Computed values

Q: What does HSE06 give for Pb3S2Se [P-3m1]?
A: The enthalpy of formation is -0.57 eV/atom.

Q: What does r2SCAN give for gallium tantalate (GaTaO4) [Cmmm]?
A: The calculated minimum direct band gap is 2.542 eV.

Q: What does PBEsol give for MgHgTeSe [Cm]?
A: The electron effective mass is 0.07 m_e.

Task: estimate the r2SCAN result for AuIn2 [Fm-3m] (remark: without LO-TO splitting).
Answer: highest-frequency Γ mode without LO–TO splitting 118 1/cm

Q: What does SCAN+rVV10 give for Sr3Mg2CoO6 [C2] (remark: doubtful: it includes the strain energy of another functional's geometry)?
A: The energy relative to the composition-weighted average of SrMgO2 and SrCoO2 in their P3121 forms is -3.598 meV atom⁻¹.

Task: estimate the PBEsol result for Fr2Cs3RbH6 [Cm].
Answer: enthalpy of formation -0.17 eV/atom

Q: What does r²SCAN+rVV10 give for CGe3Si [Imm2]?
A: The enthalpy of formation is 0.43 eV/atom.

Q: What does HISS give for β-zirconium monosilicide [Cmcm] ((010) plane strained biaxially by +2%) (remark: without LO-TO splitting)?
A: The highest-frequency Γ mode without LO–TO splitting is 380 1/cm.